Task: estimate the rev-vdW-DF2 result for Rh(CO)₄(ads) → Rh(CO)₃(ads) + CO(ads) on O-covered Rh(111), initial O coverage 4.0 atoms nm⁻² (1.01 nm² cell) (remark: the search may have missed a lower arrangement of the layer).
Answer: Rh-O separation at the saddle point for the dissociating bond 2.87 angstrom, TS imaginary mode frequency with a frozen slab (absolute value) 72 1/cm, net Bader charge on the adsorbate in the activated complex -0.27 e and ΔZPE‡ (forward) -0.01 eV